{"formula": "TaMoS2Se2", "sg": "P-6m2, no. 187", "xc": "DFT (LDA)", "remark": "doubtful: it includes the strain energy of another functional's geometry", "formation energy [eV/atom]": -1.0}
{"formula": "SrPbSn2O6", "sg": "I-42m, no. 121", "xc": "WC", "remark": "doubtful: it includes the strain energy of another functional's geometry", "formation energy [eV/atom]": -2.0}
{"formula": "Y3Sc2InN6", "sg": "P3m1, no. 156", "xc": "DFT-PBE", "formation energy [eV/atom]": -1.4}
{"formula": "AgTlSe2", "sg": "P3m1, no. 156", "xc": "MACE-MPA-0 (machine-learned potential)", "formation energy [eV/atom]": -0.2}
{"formula": "GaB3P4", "sg": "P-43m, no. 215", "xc": "SCAN", "formation energy [eV/atom]": -0.3}
{"formula": "Li2ZrWO6", "sg": "R3, no. 146", "xc": "DFT-PBEsol", "remark": "doubtful: it includes the strain energy of another functional's geometry", "formation energy [eV/atom]": -2.6}
{"formula": "CuZnSn2O6", "sg": "R3, no. 146", "xc": "DFT-PBE", "formation energy [eV/atom]": -1.2}
{"formula": "RuCo3Si4", "sg": "R3", "xc": "DFT-PBEsol", "formation energy [eV/atom]": -0.7}
{"formula": "ordered Sc0.75Al0.25N", "sg": "Pm-3m, no. 221", "xc": "PET-OMAD-S (machine-learned potential)", "formation energy [eV/atom]": -1.8}
{"formula": "SrCuOS", "sg": "Pm, no. 6", "xc": "MACE-MPA-0 (machine-learned potential)", "formation energy [eV/atom]": -1.4}
{"formula": "SrSnO2", "sg": "P4mm", "xc": "DFT (LDA)", "remark": "doubtful: it includes the strain energy of another functional's geometry", "formation energy [eV/atom]": -2.2}
{"formula": "SnGeSb4Te8", "case": "sheet", "xc": "DFT-r2SCAN", "remark": "doubtful: it includes the strain energy of another functional's geometry", "formation energy [eV/atom]": -0.1}
{"formula": "BaTiV2O8", "sg": "I-4m2", "xc": "DFT-PBE", "remark": "doubtful: it includes the strain energy of another functional's geometry", "formation energy [eV/atom]": -2.4}
{"formula": "Ba4HfZrTi2O12", "sg": "Amm2, no. 38", "xc": "DFT-PBE", "formation energy [eV/atom]": -3.2}
{"formula": "LaAu2", "sg": "P6/mmm", "xc": "DFT-r2SCAN", "formation energy [eV/atom]": -0.9}
{"formula": "LiBiCr4O8", "sg": "Imm2", "xc": "PW91", "formation energy [eV/atom]": -2.0}